DFT results

rubidium vanadyl phosphate [P212121, No. 19] / r²SCAN+U / magnitude of the V quadrupole coupling constant: 8.30 MHz / max. NQR freq. (V): 1.77 MHz / Vzz(P): 1.25 ×10²¹ V/m² / quadrupole asymmetry parameter for phosphorus: 0.43